First-principles data

Formula, System, Theory, Remark, Result
aqueous oxidation of the Si-Si bond of Si(GeH3)2(OH)-SiH3 (a cluster model of SiGe) by peracetic acid, "stepwise oxidation mechanism, 3 additional explicit waters, etchant concentration 1 mol/L", ωB97M-V/SMD//B3LYP-D4, this method missed its lab check, "maximum Gibbs energy rise from the reactants or any minimum to a later transition state at 25 °C 90.9 kJ/mol; log10 of the Eyring rate constant per bond (s⁻¹) at 25 °C and 1 M etchant -3.1; log10 k_Eyring (second order, per bond, k in L mol⁻¹ s⁻¹, dilute limit, 25 °C) -3.1"
the aqueous cleavage of the Si-H bond of SiF3-H by OH⁻, "3 further explicit waters, etchant at 1 mol/L, associative path", PBE0-D3(BJ)/SMD//B3LYP-D4, this method missed its lab check, maximum Gibbs energy rise from the reactants or any minimum to a later transition state at 25 °C 92.4 kJ/mol; log10 of the Eyring rate constant per bond (s⁻¹) at 25 °C and 1 M etchant -3.4
"Si–O bond scission in Si(OH)₃-OSiH₃, a molecular model of SiO₂, via acidic hydrolysis with H₃O⁺ in water", "explicit solvation by 2 further H2O, 1 mol dm⁻³ etchant, by an associative mechanism", r2SCAN-D4/SMD//B3LYP-D4, "this method missed its lab check; probably too high, as the hydronium must stay beside the bond", maximum Gibbs energy rise from the reactants or any minimum to a later transition state at 25 °C 79.3 kJ/mol; log10 of the Eyring rate constant per bond (s⁻¹) at 25 °C and 1 M etchant -1.1
SiHF₂-H + HO₂⁻ reaction (Si–H oxidation in water), "stepwise oxidation mechanism, 3 additional explicit waters, etchant concentration 1 mol/L", ωB97M-V/C-PCM//B3LYP-D4, "this method missed its lab check; probably too high, as this functional overestimates saddles with a long O-O bond", maximum Gibbs energy rise from the reactants or any minimum to a later transition state at 25 °C 87.8 kJ/mol; log10 of the Eyring rate constant per bond (s⁻¹) at 25 °C and 1 M etchant -2.6